Computed values

At the DFT (PBE) level, Sn replacing Al (Sn(Al)) (site 2 of 4) in Al4HfZrC5 (Cm, monoclinic) (1/12 substitution) shows a substitution energy of 2.0 eV.
According to DFT (PBEsol), the (0001) A-Gd2O3 surface (11.7-Å-thick slab) has a magnetic moment of 2.8 μB per atom.